| formula | space group | functional | remark | result |
|---|---|---|---|---|
| RuPt2O6 | No. 162 | r2SCAN+rVV10 | - | mass density 9.473 g/cc; average distance from each atom to its closest neighbor 2.012 Å; length of lattice vector a 5.385 Å; length of lattice vector c 4.099 Å; mean separation ⟨d⟩ between platinum and its 6 closest neighbors 2.024 Å |
| KRbCdCl2Br2 | No. 63 | vdW-DF-cx | doubtful: it includes the strain energy of another functional's geometry | formation energy -1.83 eV/atom |